DFT results

Calculations on the gas-phase dissociative ionization e⁻ + Mo(C2Me2)(CO)4 → Mo(CO)4 + MeC≡CMe⁺ + 2 e⁻ (C2Me2: 2-butyne) with r²SCAN-D4//ωB97X-D3(BJ) (remark: not checked against measurements) yield a minimum energy thermochemically required for the reaction at 0 K of 10.75 eV.

Calculations on the gas-phase ion-pair formation e⁻ + Ru(CO)4(NCMe) → Ru(CO)3(NCMe)⁻ + CO⁺ + e⁻ (NCMe: acetonitrile) with r²SCAN-D4//ωB97X-D3(BJ) (remark: not checked against measurements) yield a minimum energy thermochemically required for the reaction at 0 K of 14.14 eV.

With ωB97M-V//ωB97X-D3(BJ), we obtain for the gas-phase dissociative ionization e⁻ + Mg(NH2) → Mg⁺ + NH2 + 2 e⁻ (remark: not checked against measurements) a minimum energy thermochemically required for the reaction at 0 K of 9.42 eV.

Calculations on the GeH₃⁻ + SiH₃ channel of dissociative attachment to GeH₃(SiH₃) in the gas phase with CCSD(T)//ωB97X-D3(BJ) (remark: not checked against measurements) yield a minimum energy thermochemically required for the reaction at 0 K of 1.49 eV.